{"compound": "orthorhombic ZnAgCa2", "space_group": "Amm2", "method": "r2SCAN", "absorptive part of the interband relative permittivity at 0.5 eV": 81, "absorptive part of the interband relative permittivity at 0.75 eV": 42, "absorptive part of the interband relative permittivity at 1 eV": 22, "absorptive part of the interband relative permittivity at 1.25 eV": 19, "absorptive part of the interband relative permittivity at 1.5 eV": 13, "absorptive part of the interband relative permittivity at 2 eV": 8.1}
{"compound": "monoclinic Pt3PdB2", "space_group": "Pm", "method": "r2SCAN", "absorptive part of the interband relative permittivity at 3 eV": 12, "absorptive part of the interband relative permittivity at 5 eV": 12}
{"compound": "Ti2Co3Ni", "space_group": "R-3m", "method": "r2SCAN", "absorptive part of the interband relative permittivity at 0.5 eV": 70, "absorptive part of the interband relative permittivity at 0.75 eV": 60, "absorptive part of the interband relative permittivity at 1 eV": 59, "absorptive part of the interband relative permittivity at 1.25 eV": 57, "absorptive part of the interband relative permittivity at 1.5 eV": 39, "absorptive part of the interband relative permittivity at 2 eV": 23}
{"compound": "Cr3Si-type OsNb3", "method": "r2SCAN", "absorptive part of the interband relative permittivity at 0.5 eV": 77, "absorptive part of the interband relative permittivity at 0.75 eV": 61, "absorptive part of the interband relative permittivity at 1 eV": 62, "absorptive part of the interband relative permittivity at 1.25 eV": 46, "absorptive part of the interband relative permittivity at 1.5 eV": 37, "absorptive part of the interband relative permittivity at 2 eV": 37}
{"compound": "tetragonal Al2Rh2Co2MnTi", "space_group": "P-4m2", "method": "r2SCAN", "absorptive part of the interband relative permittivity at 3 eV": 22, "absorptive part of the interband relative permittivity at 5 eV": 8.5}
{"compound": "monoclinic Zr6C2NS3", "space_group": "C2/m", "method": "r2SCAN", "absorptive part of the interband relative permittivity at 0.5 eV": 33, "absorptive part of the interband relative permittivity at 0.75 eV": 29, "absorptive part of the interband relative permittivity at 1 eV": 19, "absorptive part of the interband relative permittivity at 1.25 eV": 14, "absorptive part of the interband relative permittivity at 1.5 eV": 12, "absorptive part of the interband relative permittivity at 2 eV": 8.5}
{"compound": "tetragonal RuTaLa", "space_group": "P4/nmm", "method": "r2SCAN", "absorptive part of the interband relative permittivity at 0.5 eV": 38, "absorptive part of the interband relative permittivity at 0.75 eV": 25, "absorptive part of the interband relative permittivity at 1 eV": 21, "absorptive part of the interband relative permittivity at 1.25 eV": 24, "absorptive part of the interband relative permittivity at 1.5 eV": 25, "absorptive part of the interband relative permittivity at 2 eV": 22}
{"compound": "monoclinic Y2GeSi", "space_group": "P21/m", "method": "r2SCAN", "absorptive part of the interband relative permittivity at 0.5 eV": 9.3, "absorptive part of the interband relative permittivity at 0.75 eV": 21, "absorptive part of the interband relative permittivity at 1 eV": 20, "absorptive part of the interband relative permittivity at 1.25 eV": 15, "absorptive part of the interband relative permittivity at 1.5 eV": 13, "absorptive part of the interband relative permittivity at 2 eV": 12}
{"compound": "orthorhombic GaAuBa3", "space_group": "Fmmm", "method": "r2SCAN", "absorptive part of the interband relative permittivity at 0.5 eV": 45, "absorptive part of the interband relative permittivity at 0.75 eV": 36, "absorptive part of the interband relative permittivity at 1 eV": 26, "absorptive part of the interband relative permittivity at 1.25 eV": 18, "absorptive part of the interband relative permittivity at 1.5 eV": 16, "absorptive part of the interband relative permittivity at 2 eV": 11}
{"compound": "YScSb2", "space_group": "R-3m", "method": "r2SCAN+rVV10", "absorptive part of the interband relative permittivity at 3 eV": 13, "absorptive part of the interband relative permittivity at 5 eV": 8.6}
{"compound": "orthorhombic Ni2LaGe", "space_group": "Pmma", "method": "r2SCAN", "absorptive part of the interband relative permittivity at 3 eV": 11, "absorptive part of the interband relative permittivity at 5 eV": 7.4}
{"compound": "monoclinic Mg2Ba3Sb4", "space_group": "C2/m", "method": "r2SCAN+rVV10", "absorptive part of the interband relative permittivity at 3 eV": 13, "absorptive part of the interband relative permittivity at 5 eV": 7.7}
{"compound": "orthorhombic Sn2AsP", "space_group": "Amm2", "method": "r2SCAN", "absorptive part of the interband relative permittivity at 3 eV": 22, "absorptive part of the interband relative permittivity at 5 eV": 9.0}
{"compound": "hexagonal Pd6Ca2As3", "space_group": "P-62m", "method": "r2SCAN", "absorptive part of the interband relative permittivity at 3 eV": 11, "absorptive part of the interband relative permittivity at 5 eV": 5.1}
{"compound": "orthorhombic Al3Pd3ZrY2", "space_group": "Amm2", "method": "r2SCAN", "absorptive part of the interband relative permittivity at 3 eV": 12, "absorptive part of the interband relative permittivity at 5 eV": 8.8}
{"compound": "orthorhombic Zn10Ag2Mg", "space_group": "Fmmm", "method": "r2SCAN", "absorptive part of the interband relative permittivity at 0.5 eV": 123, "absorptive part of the interband relative permittivity at 0.75 eV": 108, "absorptive part of the interband relative permittivity at 1 eV": 71, "absorptive part of the interband relative permittivity at 1.25 eV": 52, "absorptive part of the interband relative permittivity at 1.5 eV": 43, "absorptive part of the interband relative permittivity at 2 eV": 23}
{"compound": "tetragonal Al2CuRu", "space_group": "P4/mmm", "method": "r2SCAN", "absorptive part of the interband relative permittivity at 3 eV": 7.6, "absorptive part of the interband relative permittivity at 5 eV": 8.6}
{"compound": "ZnIn5", "space_group": "P-6m2", "method": "r2SCAN", "absorptive part of the interband relative permittivity at 3 eV": 2.9, "absorptive part of the interband relative permittivity at 5 eV": 0.77}
{"compound": "hexagonal PtV2N", "space_group": "P63/mmc", "method": "r2SCAN", "absorptive part of the interband relative permittivity at 3 eV": 16, "absorptive part of the interband relative permittivity at 5 eV": 9.7}
{"compound": "orthorhombic Be3Ni2Co", "space_group": "Cmmm", "method": "r2SCAN", "absorptive part of the interband relative permittivity at 3 eV": 12, "absorptive part of the interband relative permittivity at 5 eV": 5.4}
{"compound": "TaRuIrPt", "space_group": "Pmmm", "method": "r2SCAN", "absorptive part of the interband relative permittivity at 0.5 eV": 16, "absorptive part of the interband relative permittivity at 0.75 eV": 23, "absorptive part of the interband relative permittivity at 1 eV": 25, "absorptive part of the interband relative permittivity at 1.25 eV": 26, "absorptive part of the interband relative permittivity at 1.5 eV": 24, "absorptive part of the interband relative permittivity at 2 eV": 36}
{"compound": "tetragonal YLaSi", "space_group": "P4/nmm", "method": "r2SCAN", "absorptive part of the interband relative permittivity at 3 eV": 14, "absorptive part of the interband relative permittivity at 5 eV": 7.9}
{"compound": "AuCu3-type Sn3Pr", "method": "r2SCAN", "absorptive part of the interband relative permittivity at 3 eV": 13, "absorptive part of the interband relative permittivity at 5 eV": 6.3}
{"compound": "La3Au2In4", "space_group": "C2/m", "method": "r2SCAN", "absorptive part of the interband relative permittivity at 0.5 eV": 32, "absorptive part of the interband relative permittivity at 0.75 eV": 21, "absorptive part of the interband relative permittivity at 1 eV": 36, "absorptive part of the interband relative permittivity at 1.25 eV": 34, "absorptive part of the interband relative permittivity at 1.5 eV": 30, "absorptive part of the interband relative permittivity at 2 eV": 23}